DFT results

- Cr1 Fe1 Mn1 Ni5 (Immm, #71): LDA (remark: doubtful: it includes the strain energy of another functional's geometry) mixing enthalpy with respect to I4/mmm CrFe₂Ni₅ and I4/mmm CrMn₂Ni₅ -4.122 meV/atom